Computed values

formula	space group	functional	remark	heat of formation [eV atom⁻¹]
Be2KBO3Cl2	R32	SevenNet-l3i5 (machine-learned potential)	-	-2.38
Bi2Sc2Rb2Se	I4/mmm	optPBE-vdW	-	-0.91
Al3PAs2	I-4m2	LAK	-	-0.64
RuFeSc10	P-1	DFT-PBEsol	-	-0.13
PbInSb	Cm	PET-MAD-S 1.6 (machine-learned potential)	-	-0.02
V2TiC2	Immm	DFT-r2SCAN	-	-0.78
Ag4Cu	Immm	DFT-PBEsol	-	0.06
Pt2SnSeS2	C2/m	DFT-HSE06	doubtful: it includes the strain energy of another functional's geometry	-0.49